crystal & system & method & remark & result \\
\hline
the aqueous oxidation of the Si-Si bond of SiH(SiH3)F-SiH3 (a cluster model of silicon) by HO2⁻ & 3 further explicit waters, etchant at 1 mol/L, multistep oxidation & PBE0-D3(BJ)/SMD//B3LYP-D4 & this method missed its lab check; no saddle was found, so a constrained structure stands in for it & ΔG$_{TS1}$ relative to the sum of the isolated reactants (Si–O bond making, T = 25 °C) 25.1 kJ/mol \\
GeH(GeH$_{3}$)F-GeH$_{3}$ + CH3COOOH reaction (aqueous Ge-Ge oxidation, cluster model of Ge) & 3 further explicit waters, etchant at 1 mol/L, multistep oxidation & ωB97M-V/C-PCM//B3LYP-D4 & this method missed its lab check; in ωB97M-V/SMD it lies below a neighboring minimum, so is no barrier from that side & Gibbs energy change at 25 °C on going from the separated reactants to transition state 1 (Ge-O formation accompanied by 2 H transfers) 64.2 kJ/mol \\
the aqueous cleavage of the Si-Br bond of SiH(SiH3)2-Br (a cluster model of silicon after a halogen's etch) by acid hydrolysis with H3O⁺ & 3 further explicit waters, etchant at 1 mol/L, associative path & LC-ωPBE-D3(BJ)/SMD//B3LYP-D4 & this method missed its lab check; no saddle was found, so a constrained structure stands in for it; probably too high, as the hydronium must stay beside the bond & ΔG$_{TS1}$ relative to the sum of the isolated reactants (Si–O bond making, T = 25 °C) 56.2 kJ/mol \\
Si-O bond breaking by H$_{3}$PO$_{4}$(aq) in SiO$_{2}$ modeled as a SiF$_{3}$-OSi(OH)F$_{2}$ cluster & 3 further explicit waters, etchant at 1 mol/L, associative path & ωB97M-V/SMD//B3LYP-D4 & this method missed its lab check; the vibrations don't confirm a saddle & Gibbs free energy of the first transition state (Si-O bond formation and H transfer) relative to the separated reactants at 25 °C 29.7 kJ/mol \\